Computed values

## Mg2Si2As3P (C2), O on As's site, site 2a at 0 0.7 0
r2SCAN with HSE06 band edges results
ε(+/0) − E_v: 0.82 eV
donor ionization energy (+/0): 1.02 eV
acceptor ionization energy (0/-): 1.06 eV
E_c − ε(0/-): 0.78 eV

## ZnRhV (001) surface (#129), Zn-terminated, with Rh beneath
DFT (r2SCAN) results
scalar surface stress ½ Tr f (positive if tensile): 2.1 N/m

## KAu(IO3)4 (C2), K vacancy
r2SCAN with HSE06 band edges results
remark: further charges may be stable
acceptor ionization energy (0/-): 1.24 eV
E_c − ε(0/-): 2.50 eV

## ScBiS₃ (102̄) surface (#11), S-terminated, with ScS beneath
r2SCAN+rVV10 results
surface energy γ: 0.5 J/m²

## V₀.₃₇₅Sn₀.₆₂₅O₂ (#136), random solid solution
r2SCAN+U results
enthalpy of formation: -2.1 eV/atom

## Ge2Te3 (R-3m)
r2SCAN+rVV10 results
enthalpy of formation: 0.0 eV/atom

## GeO2, F migration by the interstitial mechanism, rutile, charge +1
RPA+ on r2SCAN's orbitals results
remark: this method missed its lab check
diffusion barrier along [1 1̄ 0]: 1.73 eV

## Ag₂Ba (#191), neutral silver vacancy defect, Ag-rich limit
DFT (r2SCAN) results
formation energy before geometry optimization: 0.66 eV
ΔM_tot: 0.0 μ_B

## Sc4ZrN5 (Immm), (011) surface, ending in N over Zr
DFT (r2SCAN) results
work function φ: 3.8 eV

## TaOI₂ (#12), nitrogen at the oxygen position, at the chemical potentials of the host's decomposition phases
r2SCAN+rVV10 with HSE06 band edges results
defect formation energy with E_F halfway between the VBM and CBM: 2.40 eV

## L21 SnFeRu₂ (110) surface, SnFeRu2-terminated, with SnFeRu2 beneath
DFT (r2SCAN) results
scalar surface stress ½ Tr f (positive if tensile): 3.1 N/m

## Tl-1212 Cu₂YBa₂TlO₇, neutral thallium vacancy defect, Tl-rich limit
DFT (r2SCAN) results
remark: Another defect let the crystal relax to a form that is 11 meV per atom lower, so the crystal is unstable at 0 K, and these numbers are for the undistorted form
formation energy before geometry optimization: 5.89 eV